First-principles data

rev-vdW-DF2 gives an ordered monolayer of the carboxylic acid C13H10O2 (R-COOH → RCOO* + H*, R = biphenyl-4-yl, H* on a surface anion) on bare rutile SnO2(110) (4.66 molecules per nm², 2 per cell) (remark: this kind of calculation missed its lab check; sensitive to the slab's thickness; such tilts were far too large; not every molecule is bonded to the surface; protons moved, so the layer isn't quite the equation's product) an average tilt of the tails away from the perpendicular to the surface of 1 deg. rev-vdW-DF2 predicts that an ordered monolayer of the carboxylic acid C13H10O2 (R-COOH → RCOO* + H*, R = biphenyl-4-yl, H* on a surface anion) on uncoated Cu2O(111) substrate (3-molecule cell, 4.84 molecules/nm²) (remark: this kind of calculation missed its lab check; such tilts were far too large; a non-stoichiometric surface may be more stable; not every molecule is bonded to the surface; protons moved, so the layer isn't quite the equation's product; includes a rearrangement of the surface) has an average tilt of the tails away from the perpendicular to the surface of 17.7 deg. rev-vdW-DF2 gives an ordered monolayer of the carboxylic acid C12H25NO2 (R-COOH → RCOO* + ½ H2, R = 11-aminoundecyl) on pristine (110) facet of W (2-molecule cell, 4.04 molecules/nm²) (remark: this kind of calculation missed its lab check; such tilts were far too large; a carboxylate has bent over, and binds through its carbon too) an average tilt of the tails away from the perpendicular to the surface of 42.5 deg. rev-vdW-DF2 predicts that an ordered monolayer of the alcohol C18H38O (R-OH → RO* + H*, R = octadecyl, H* on a surface anion) on bare rutile GeO2(110) (4.2 molecules per nm², 3 per cell) (remark: this kind of calculation missed its lab check; sensitive to the slab's thickness; such tilts were far too large; protons moved, so the layer isn't quite the equation's product) has an average tilt of the tails away from the perpendicular to the surface of 43.7 deg. rev-vdW-DF2 gives an ordered monolayer of the phosphonic acid C4H11O3P (R-PO(OH)2 → RPO3H* + ½ H2, R = butyl) on pristine (111) facet of Pt (2-molecule cell, 4.28 molecules/nm²) (remark: this kind of calculation missed its lab check; such tilts were far too large) an average tilt of the tails away from the perpendicular to the surface of 43.5 deg. rev-vdW-DF2 gives an ordered monolayer of the alkyne C8H6 (R-C≡CH → RCC* + ½ H2, R = phenyl) on bare Au(111) (4.58 molecules per nm², 2 per cell) (remark: this kind of calculation missed its lab check; such tilts were far too large; without the herringbone reconstruction) an average tilt of the tails away from the perpendicular to the surface of 18 deg. rev-vdW-DF2 gives an ordered monolayer of the thiol C8H18S (R-SH → RS* + H*, R = octyl, H* on a surface anion) on bare hexagonal La2O3(0001) (2-molecule cell, 4.99 molecules/nm²) (remark: this kind of calculation missed its lab check; such tilts were far too large; includes a rearrangement of the surface) an average tilt of the tails away from the perpendicular to the surface of 17.5 deg. rev-vdW-DF2 gives an ordered monolayer of the silanetriol C12H25F3O3Si (O-H* + R-Si(OH)3 → O-Si(OH)2R* + H2O, R = 12,12,12-trifluorododecyl) on 4H-SiC(0001), with one OH on each top Si atom (3.49 molecules per nm², 2 per cell) (remark: this kind of calculation missed its lab check; on the hexagonally stacked one of this polytype's two terraces; such tilts were far too large; the silanes aren't cross-linked) an average tilt of the tails away from the perpendicular to the surface of 50.5 deg. rev-vdW-DF2 predicts that an ordered monolayer of the phosphonic acid C18H39O3P (R-PO(OH)2 → RPO3H* + H*, R = octadecyl, H* on a surface anion) on clean rutile TiO2 (110) surface (2-molecule cell, 5.23 molecules/nm²) (remark: this kind of calculation missed its lab check; sensitive to the slab's thickness; such tilts were far too large; not every molecule is bonded to the surface; protons moved, so the layer isn't quite the equation's product) has an average tilt of the tails away from the perpendicular to the surface of 25 deg. rev-vdW-DF2 predicts that an ordered monolayer of the alcohol C4H10O (R-OH → RO* + ½ H2, R = butyl) on pristine (111) facet of Ag (2-molecule cell, 3.97 molecules/nm²) (remark: this kind of calculation missed its lab check; such tilts were far too large) has an average tilt of the tails away from the perpendicular to the surface of 48 deg. rev-vdW-DF2 predicts that an ordered monolayer of the phosphonic acid C12H27O3P (R-PO(OH)2 → RPO3H* + H*, R = dodecyl, H* on a surface anion) on pristine (010) surface of β-Ga2O3 (3-molecule cell, 4.37 molecules/nm²) (remark: this kind of calculation missed its lab check; such tilts were far too large; protons moved, so the layer isn't quite the equation's product) has an average tilt of the tails away from the perpendicular to the surface of 37.7 deg. rev-vdW-DF2 gives an ordered monolayer of the thiol C11H25NS (R-SH → RS* + H*, R = 11-aminoundecyl, H* on a surface anion) on bare GaN(10-10) (4.06 molecules per nm², 2 per cell) (remark: this kind of calculation missed its lab check; such tilts were far too large) an average tilt of the tails away from the perpendicular to the surface of 46 deg. rev-vdW-DF2 gives an ordered monolayer of the thiol C6H5F9S (R-SH → RS* + ½ H2, R = 1H,1H,2H,2H-perfluorohexyl) on bare NiAl(110) (3.46 molecules per nm², 2 per cell) (remark: this kind of calculation missed its lab check; such tilts were far too large) an average tilt of the tails away from the perpendicular to the surface of 40.5 deg. rev-vdW-DF2 predicts that an ordered monolayer of the carboxylic acid C12H25NO2 (R-COOH → RCOO* + ½ H2, R = 11-aminoundecyl) on pristine (100) facet of Cu (2-molecule cell, 5.26 molecules/nm²) (remark: this kind of calculation missed its lab check; such tilts were far too large) has an average tilt of the tails away from the perpendicular to the surface of 29.5 deg. rev-vdW-DF2 predicts that an ordered monolayer of the alcohol C8H18O (R-OH → RO* + H*, R = octyl, H* on a surface anion) on uncoated AlN(10-10) substrate (2-molecule cell, 4.32 molecules/nm²) (remark: this kind of calculation missed its lab check; such tilts were far too large) has an average tilt of the tails away from the perpendicular to the surface of 44 deg. rev-vdW-DF2 gives an ordered monolayer of the carboxylic acid C8H8O2 (R-COOH → RCOO* + ½ H2, R = benzyl) on pristine (111) facet of Rh (2-molecule cell, 4.6 molecules/nm²) (remark: this kind of calculation missed its lab check; such tilts were far too large) an average tilt of the tails away from the perpendicular to the surface of 47.5 deg.